Simulation summary

Crystal, Symmetry, System, Method, Remark, Result
diamond-cubic Ge, Fd-3m, Sr on a lattice site, DD-RSH-CAM, a further charge may be stable; this method missed its lab check, highest stable charge state 0.00 e; lowest stable charge state -2 e
2H-WSe2, -, As interstitial, DD-RSH-CAM, a charge may not be stable; a lower state may be missing; this method missed its lab check, highest stable charge state 2 e
MgAl2O4 spinel, Fd-3m, Hf on Mg's site, r2SCAN with HSE06 band edges, a further charge may be stable, highest stable charge state 2 e; lowest stable charge state 0.00 e
rutile MgF2, P42/mnm, C interstitial, hybrid DFT (HSE06), a lower state may be missing; a further charge may be stable; this method missed its lab check, highest stable charge state 4 e
cubic SrTiO3, -, Ru-for-Ti substitution, DD-RSH-CAM, a charge may not be stable, highest stable charge state 4 e
zinc blende ZnSe, -, In-for-Zn substitution, hybrid DFT (HSE06), this method missed its lab check, highest stable charge state 1 e; lowest stable charge state 0.00 e
B-Ta2O5, C2/c, interstitial H, hybrid DFT (HSE06), a lower state may be missing; not checked against measurements, highest stable charge state 1 e; lowest stable charge state -1 e
3R-MoS2, -, Ni interstitial, r2SCAN+rVV10 with HSE06 band edges, a lower state may be missing; a further charge may be stable, highest stable charge state 1 e; lowest stable charge state 0.00 e
wurtzite ZnO, P63mc, interstitial Au, DD-RSH-CAM, a lower state may be missing; a further charge may be stable; this method missed its lab check, highest stable charge state 3 e; lowest stable charge state 0.00 e
cristobalite-like GeSe2, I-42d, H interstitial, r2SCAN+rVV10 with HSE06 band edges, not checked against measurements, highest stable charge state 1 e; lowest stable charge state -1 e
HfZrO4, Cmmm, Na-for-Hf substitution, r2SCAN with HSE06 band edges, a further charge may be stable, highest stable charge state 0.00 e; lowest stable charge state -3 e
2H-MoSe2, -, N interstitial, DD-RSH-CAM, a lower state may be missing; this method missed its lab check, highest stable charge state 1 e; lowest stable charge state -1 e
h-BN, P63/mmc, Fe-for-B substitution, DD-RSH-CAM, this method missed its lab check, highest stable charge state 1 e; lowest stable charge state -2 e
α-GeTe, R3m, Al on Ge's site, r2SCAN+rVV10 with HSE06 band edges, this method missed its lab check, highest stable charge state 1 e; lowest stable charge state -1 e
2H-WS2, P63/mmc, Pd-for-W substitution, DD-RSH-CAM, -, highest stable charge state 0.00 e
monoclinic ZrO2, -, Ta interstitial, r2SCAN with HSE06 band edges, a lower state may be missing; a further charge may be stable, highest stable charge state 5 e; lowest stable charge state 0.00 e